{"formula": "diffusion of subsurface N toward the Si/Ti-terminated TiSi(210) surface", "case": "axes b < c < a, the most weakly bound atom of an adsorbed layer of 5.1 N atoms/nm² (5 per cell), with the others left on the surface, from its most stable site 2.15 to 4.3 Å deep to that up to 2.15 Å deep", "xc": "RPBE on rescaled rev-vdW-DF2 geometries", "remark": "not checked against measurements", "overall barrier (without zero-point energy) [eV]": 0.97}
{"formula": "reaction NiCp(NO)* → Ni(Cp)* + NO* on Ni/Si-terminated NiSi(111) precovered with 1.9 (Cp) per nm²", "case": "cell cross-section 1.54 nm^2", "xc": "rev-vdW-DF2", "remark": "this method missed its lab check on clean surfaces' barriers", "activation barrier from the adsorbed reactant [eV]": 0.45, "energy of the transition state relative to the gas-phase reactant [eV]": -2.17}